DFT results

formula	space group	system	functional	remark	result
cubic intermetallic CrFeAl<sub>2</sub>	Fm-3m, #225	-	r2SCAN meta-GGA	-	average volume per atom 13 Å^3/atom
trigonal magnesium tin selenide (MgSnSe)	P3m1, #156	-	r2SCAN+rVV10	-	crystal density 4.23 g/cc; energy relative to competing phases 65 meV/atom; cohesive energy E<sub>c</sub> 3.58 eV/atom; D(E<sub>F</sub>) 0.06 per eV per atom
tetragonal samarium chromium silicide (SmCr<sub>2</sub>Si<sub>2</sub>)	P4/mmm, #123	-	r2SCAN+DMFT at 600 K with a fixed double counting, paramagnetic	4f levels left out; 4f moments left out	paramagnetic DMFT band gap 0.0 eV; DMFT instantaneous local magnetic moment 3.39 Bohr magnetons; long-time μ<sub>loc</sub> (DMFT) 3.03 Bohr magnetons
Cs7LiSn8	Pa-3	-	HSE06 hybrid DFT	-	calculated energy band gap 1.6 eV
trigonal CsRb<sub>2</sub>AgO(NO<sub>3</sub>)F	P321, #150	spin-unpolarized	r2SCAN meta-GGA	-	ΔE<sub>f</sub> -1.3 eV/atom
orthorhombic Sb<sub>3</sub>S<sub>4</sub>	Pnma, #62	-	r2SCAN+rVV10	-	net magnetic moment μ 0.0 μB/atom
Bi2IrTe5	P-3	-	r2SCAN+rVV10	-	crystal density 7.78 g/cc; energy relative to competing phases 83 meV/atom; cohesive energy E<sub>c</sub> 3.36 eV/atom; D(E<sub>F</sub>) 0.38 per eV per atom
orthorhombic sodium iron bromide (NaFeBr<sub>4</sub>)	P2<sub>1</sub>2<sub>1</sub>2<sub>1</sub>, #19	-	r2SCAN+U+rVV10	-	crystal density 3.68 g/cc; energy relative to competing phases 22 meV/atom
monoclinic copper tin oxide (Cu<sub>2</sub>SnO<sub>5</sub>)	P2, #3	-	r2SCAN+rVV10	-	largest atomic magnetic moment 0.81 Bohr magnetons; magnetization 0.00 T; magnitude of the spin polarisation P at the Fermi energy 0.00 %; ferromagnetic stabilization energy relative to the lowest competing magnetic order -55 meV per magnetic atom
monoclinic barium strontium oxide (BaSr<sub>5</sub>O<sub>6</sub>)	C2/m, #12	-	r2SCAN meta-GGA	-	net magnetic moment μ 0.0 μB/atom
orthorhombic Rb<sub>2</sub>(NH<sub>2</sub>)Cl	Pnma, #62	-	r2SCAN+rVV10	-	average volume per atom 20 Å^3/atom
SnRu2Se4	Pnma	-	r2SCAN+rVV10	-	ΔE<sub>f</sub> -0.2 eV/atom
MgSc2ZrO6	R3	-	AFQMC on cohesion (against r2SCAN)	-	cohesive energy correction ΔE<sub>coh</sub> from AFQMC -0.01 eV/atom
orthorhombic scandium titanium manganese silicide (Sc<sub>2</sub>TiMn<sub>3</sub>Si<sub>3</sub>)	Amm2, #38	(131) face	r2SCAN meta-GGA	-	γ<sub>surf</sub> 1.7 J m⁻²
monoclinic Bi<sub>2</sub>GeS<sub>5</sub>	P2<sub>1</sub>/c, #14	-	r2SCAN+rVV10	-	average volume per atom 26 Å^3/atom
orthorhombic MgAl<sub>2</sub>SiO<sub>6</sub>	P2<sub>1</sub>2<sub>1</sub>2<sub>1</sub>, #19	-	r2SCAN meta-GGA	-	net magnetic moment μ 0.0 μB/atom
hexagonal titanium chromium germanide (TiCrGe)	P-62m, #189	-	r2SCAN meta-GGA	-	energy relative to competing phases 8 meV/atom; D(E<sub>F</sub>) 0.42 per eV per atom
monoclinic calcium copper tin sulfide (CaCuSnS<sub>2</sub>)	P2<sub>1</sub>/m, #11	-	r2SCAN meta-GGA	-	crystal density 4.49 g/cc; energy relative to competing phases 80 meV/atom; cohesive energy E<sub>c</sub> 4.13 eV/atom; D(E<sub>F</sub>) 0.09 per eV per atom
monoclinic iridium molybdenum oxide (Ir<sub>2</sub>MoO<sub>7</sub>)	P2<sub>1</sub>, #4	-	r2SCAN+rVV10	-	crystal density 8.97 g/cc; energy relative to competing phases 29 meV/atom; cohesive energy E<sub>c</sub> 5.51 eV/atom; D(E<sub>F</sub>) 0.31 per eV per atom
rhombohedral Mg<sub>3</sub>TeO<sub>6</sub>	R3, #146	-	r2SCAN+rVV10	-	ΔE<sub>f</sub> -2.4 eV/atom
monoclinic cobalt manganese fluoride (CoMnF<sub>6</sub>)	P2/c, #13	-	r2SCAN+U	-	current spin polarization along the optimal direction 0.00 %; largest altermagnetic splitting between spin-up and spin-down bands 0.00 eV; average altermagnetic spin splitting 0.000 eV; altermagnetic (AM) stabilisation energy ΔE = min(E<sub>non</sub>-AM) − min(E<sub>AM</sub>) -7.0 meV per magnetic atom
orthorhombic sodium iron arsenide (Na<sub>3</sub>FeAs<sub>2</sub>)	Ibam, #72	-	r2SCAN meta-GGA	-	crystal density 3.31 g/cc; energy relative to competing phases 3 meV/atom; cohesive energy E<sub>c</sub> 2.75 eV/atom
orthorhombic magnesium indium carbide (Mg<sub>2</sub>InC)	Cmmm, #65	-	r2SCAN meta-GGA	-	average volume per atom 18 Å^3/atom
triclinic CaCeEuYBi<sub>2</sub>Au<sub>2</sub>O<sub>12</sub>	P1, #1	-	r2SCAN meta-GGA	the magnetic order is undecided	largest atomic magnetic moment 6.06 Bohr magnetons; magnetization 0.00 T; ferromagnetic stabilization energy relative to the lowest competing magnetic order -2 meV per magnetic atom